Calculated properties

[dielectric-dependent range-separated hybrid r²SCAN] Cu adatom defect in free-standing monolayer phosphorene: largest stable q (signed) = 1 e, most negative thermodynamically stable charge = -1 e
[harmonic transition-state theory on RPBE//rev-vdW-DF2] surface reaction CH2CH_ads → C2H2_ads + H_ads on HfN(100), Hf/N termination (remark: the program warned about an electronic state): log10(kf/s⁻¹) at 200 °C = 2.9, log10(kf/s⁻¹) at 300 °C = 4.6, log10(kf/s⁻¹) at 400 °C = 5.8, log10 of the reverse reaction rate per site in s⁻¹ at unit coverages and 300 °C = 4.3
[r²SCAN on HSE06 geometries] monoclinic HfO2, W_Hf center, q = +1, S = 1/2, approximately C1 symmetry: integrated spin density summed over all Hf sites = 0.04 electrons, integrated spin density summed over all O sites = 0.21 electrons, integrated spin density summed over all W sites = 0.75 electrons
[r²SCAN+rVV10//rev-vdW-DF2] Al(C2H5)2Br* → Al(C2H5)Br* + C2H5* on Al-terminated Al3Ti(110) (remark: the same calculation in rev-vdW-DF2 missed its lab check; no saddle, as the path falls straight to the products; a reactant or product has no intact minimum): maximum energy along the proposed reaction path, relative to the gas-phase reactant = -1.56 eV
[ωB97M-V//ωB97X-D3(BJ)] the gas-phase dissociation InCl3(NHMe2)⁺ (in loosely held pieces) → InCl2(NHMe2) + Cl⁺ (remark: not checked against measurements): dissociation energy D_0 = 7.87 eV
[transition-state theory on r²SCAN+rVV10] bare C54-TiSi2(001), reaction Mo(cht)(CO)3 → Mo(cht)(CO)2* + CO* (Mo(cht)(CO)3 = tricarbonyl(cycloheptatriene)molybdenum), 1.57 nm² cell, gas at 10 Pa (remark: this method missed its lab check on sticking probabilities; a lower, reacted state exists; a structure isn't fully relaxed; other bonds change too; the slab has a lower form): log10 of the backward rate constant (s⁻¹) at 250 °C = 9.1
[DFT (PBEsol)] B2 AuZn in Pm-3m, No. 221, r2SCAN-optimized geometry (remark: the lattice has imaginary phonons at 295 K in one or more functionals): ρ₀λ product (constant mean free path approximation) = 8.23 ×10⁻¹⁶ Ω m²
[r²SCAN+rVV10] (101) surface of α-cristobalite SiO2 with a single-silanol density of 4.9 nm⁻², Si atom (in a molecule with no bond to the surface; bonded to 4 O) of intact adsorbed Si(OEt)4, adsorbed at an areal density of 0.61/nm²: minimum Si–O bond length = 1.62 angstrom, maximum bond distance r_max(Si–O) = 1.63 angstrom, height relative to the topmost heavy atom of the surface before adsorption = 2.0 angstrom
[DD-PBE0 + transition-state theory with r²SCAN prefactors] H at an interstitial site in amorphous In-Zn oxide (In:Zn = 1:1 at. ratio) (remark: a learned potential made the glass; the activation energy is too high, to judge by measurements): sample-to-sample standard deviation of the diffusion activation energy, charge +1, 100–400 °C = 0.16 eV
[r²SCAN on r²SCAN+rVV10 geometries] amorphous Si3N4 with 4.3 F and 4.3 NH per nm², surface Si atom (bonded to F and 3 N; 1.5 Å below the surface's top heavy atom; one of 4 alike) (remark: one small patch, and a learned potential made the glass; the surface is metastable, as it has a lower form): Bader charge on Si in the ground state = 3.10 e, Bader atomic charge q(Si) in the core-hole final state, hole charge counted = 3.05 e, peak-to-peak variation of the initial-state silicon 2p3/2 shift among like atoms = 0.43 eV
[ωB97M-V//ωB97X-D3(BJ)] gaseous RuF(CO), name: carbonylfluororuthenium (remark: the doublet is spin-contaminated, so the true gap may differ much): Eel(doublet) − Eel(quartet) = 0.26 eV
[r²SCAN + SOC] LaRhZn in Pnma, r2SCAN structure, axes b < a < c: ρ₀λ product along a (constant mean free path approximation) = 28.9 ×10⁻¹⁶ Ω m², product of bulk resistivity and electron mean free path for current along b, with constant mean free path = 16.5 ×10⁻¹⁶ Ω m², (ρ₀λ)_c, constant mean free path = 38.1 ×10⁻¹⁶ Ω m², ρ·λ (constant-MFP model, with ρ taken as 3/Tr σ) = 24.7 ×10⁻¹⁶ Ω m²